{"compound": "trigonal BiIr2O6 (bismuth iridium oxide)", "space_group": "P-31m, #162", "method": "DFT-HSE06", "calculated minimum direct energy gap [eV]": 0.79}